First-principles data

one Y adatom on free-standing monolayer 1H-MoS2 carrying a columnar O double substitution of S; rev-vdW-DF2 on r2SCAN+rVV10 geometries (remark: not checked against measurements); penetration barrier through the sheet from the most stable site 4.29 eV
single Sc atom on freestanding 1T-PtS2 monolayer with two S vacancies at nearest sites on opposite faces; HSE06+rVV10 on r2SCAN+rVV10 geometries (remark: not checked against measurements; the empty opening is metastable; leaving the opening costs more; a lower state that displaces an atom of the sheet isn't counted); penetration barrier through the sheet from the most stable site 0.24 eV
V adatom on a free-standing h-BN monolayer with a 21.8° 5-7 grain boundary with N-N bonds; rev-vdW-DF2 on r2SCAN+rVV10 geometries (remark: not checked against measurements); penetration barrier through the sheet from the most stable site 2.91 eV